DFT results

formula, space group, method, remark, formation enthalpy [eV per atom]
Pd3PtSi8, C2/m, AM05, doubtful: it includes the strain energy of another functional's geometry, -0.36
ordered Zn0.25Hg0.75S0.25Se0.25Te0.5, Fmm2, r2SCAN, -, -0.31
ZrPdAg, I4mm, r2SCAN, -, -0.48
Pb5SnSe4S2, P2/m, r2SCAN, -, -0.62
Tl2HgSe2, Pbam, HSE06, -, -0.34
Mn4Rh8Al3Si, Pm-3m, PBEsol, -, -0.65
SrMnNiGe2, I-4m2, r2SCAN, -, -0.49
ZrNb3Ti2Ge4, Amm2, SevenNet-0 (machine-learned potential), -, -0.61
Hf5ScAu8, Amm2, r2SCAN, -, -0.60
La4Cu4AsP3, Imm2, PBEsol, -, -1.02
Cd2Cu3Ga, P63/mmc, optB86b-vdW, doubtful: it includes the strain energy of another functional's geometry, -0.07
HfZr2Zn3, P4/mmm, HSE06, doubtful: it includes the strain energy of another functional's geometry, -0.26
Cs2IrCl4IBr, I4mm, PBEsol, -, -1.20
ThNiSi, I41md, LDA, doubtful: it includes the strain energy of another functional's geometry, -0.83
Pd6AlIn, Fm-3m, HSE06, -, -0.66
HfNb2WN4, P-6m2, PET-OMat-S (machine-learned potential), -, -0.98